formula & system & functional & remark & initial-state Zn 1s binding energy relative to the average for zinc in the defect-free film [eV] & initial-state ΔBE(Zn 1s) vs. the same atom without the defect [eV] \\
\hline
amorphous InZnO_x (In/Zn = 1/3) & Zn atom (bonded to 4 O; 3.52 Å from the defect) at an O vacancy (charge +2; the missing O was bonded to 1 In and 3 Zn; nearest metals Zn at 2.1 Å, Zn at 2.1 Å, In at 2.5 Å, Zn at 2.8 Å and In at 3.3 Å) & r2SCAN meta-GGA & not checked against measurements; a learned potential made the glass; without the cell's charged background, about 0.2 eV higher per unit of positive charge; with the core hole its sign may differ & -0.32 & 0.05 \\
amorphous GaZnO_x (Ga/Zn = 1/5) & Zn atom (bonded to 4 O; 3.45 Å from the defect) at interstitial H (charge -1; as H on metal; nearest metals Zn at 1.7 Å, Zn at 1.7 Å, Zn at 2.2 Å, Zn at 2.8 Å and Zn at 3.4 Å) & r2SCAN meta-GGA & not checked against measurements; a learned potential made the glass; usually not the lowest form at this charge; without the cell's charged background, about 0.2 eV higher per unit of positive charge; with the core hole its sign may differ & -0.44 & -0.27 \\
amorphous InZnO_x (In/Zn = 1/5) & Zn atom (bonded to 4 O; 3.72 Å from the defect) at an O vacancy (charge 0; the missing O was bonded to 1 In and 3 Zn; nearest metals Zn at 1.3 Å, Zn at 1.5 Å, Zn at 2.1 Å, In at 2.6 Å and In at 3.4 Å) & r2SCAN meta-GGA & not checked against measurements; a learned potential made the glass; includes a lasting rearrangement of the glass; with the core hole its sign may differ & 0.28 & 0.14 \\
amorphous GaZnO_x (Ga/Zn = 1/2) & Zn atom (with a share of the trapped electrons; neighbours O at 1.98, 2.04 and 2.23 Å; nearest metal Zn at 2.34 Å; 4.12 Å from the defect) at interstitial H (charge -1; as a hydroxyl; nearest metals Zn at 2.2 Å, Zn at 2.4 Å, Zn at 2.4 Å, Zn at 2.4 Å and Zn at 2.7 Å) & r2SCAN meta-GGA & not checked against measurements; a learned potential made the glass; metals trap two of the electrons, and in HSE06 such forms are almost never as stable as charge +1; includes a lasting rearrangement of the glass; without the cell's charged background, about 0.2 eV higher per unit of positive charge; with the core hole its sign may differ & 0.26 & 0.30 \\